| compound | space group | method | compression modulus [GPa] |
|---|---|---|---|
| La8Ge5Sb | I-4, #82 | r2SCAN | 52 |
| BaCaCu2Si2 | P-3m1 | r2SCAN | 62 |
| Y2Pd4Ga3Sn | P-4m2 | r2SCAN | 114 |
| sodium barium oxide (NaBa2O) | Cmme, #67 | r²SCAN+rVV10 | 11 |
| Y-Au-Al compound Y2Au6Al | P-3m1, #164 | r2SCAN | 113 |
| Heusler Pd2MnAl | Fm-3m, #225 | r2SCAN | 155 |
| La2Be2GeO7 | P-421m | r2SCAN | 152 |
| SrAu5 | P6/mmm | r2SCAN | 103 |
| AsTeSe2 | P1, #1 | r²SCAN+rVV10 | 9 |
| La-Mg-Sn compound LaMg3Sn2 | C2/m, #12 | r2SCAN | 50 |
| YScO2S | P21/m | r2SCAN | 82 |
| Sc-Ru-Pt compound Sc4RuPt2 | R-3m, #166 | r2SCAN | 122 |
| Gd2SiO4Te | Pbcm, #57 | r2SCAN | 119 |
| titanium tantalum oxide (TiTa2O6) | C2/m, #12 | r²SCAN+U | 237 |
| CaVSi4O11 | Pna21, #33 | r²SCAN+U | 43 |
| Co-Ni-Pt compound CoNiPt2 | P4/mmm, #123 | r2SCAN | 228 |